At the PBEsol level, MgZn2O3 (magnesium zinc oxide) in P31m shows a cell volume per atom of 11.8 Å³ per atom.